{"compound": "Pb3SnTe3S", "space_group": "P4/mmm", "method": "DFT (PBE)", "remark": "doubtful: the cell and its end members may not have kept one structure", "energy of mixing from Pb3SnS4 and Pb3SnTe4 in the P4/mmm structure [meV/atom]": 58.09}